Simulation summary

a single Cr adatom on Pt(100) | r2SCAN+rVV10 | d$_{min}$(adatom–Pt) at the saddle point of the lowest-energy hopping path: 2.43 Å | h$_{TS}$ of the easiest hop (zero at the clean surface's outermost atom): 1.93 Å | Bader charge in the transition state (TS) of the easiest hop: 0.88 e | magnitude of the Hirshfeld atomic spin population N↑ − N↓ of the adatom at the easiest hop's saddle point: 4.10 μ_B